Computed values

first intermediate species in the splitting of the Ga–As linkage of Ga(OH)2(H2O)–AsH2 (a molecular cluster model of GaAs) by HF attack in water, 1 further explicit water, etchant at 1 mol/L, a path on which the metal first binds the new group; at this point: with the bond whole and a new group other than water on the metal by B3LYP-D4/C-PCM -> Ga-As distance (bond to the leaving group) 2.420 Å, Ga-F distance (new bond) 1.841 Å, angle between the new bond and the bond to the leaving group 118 degrees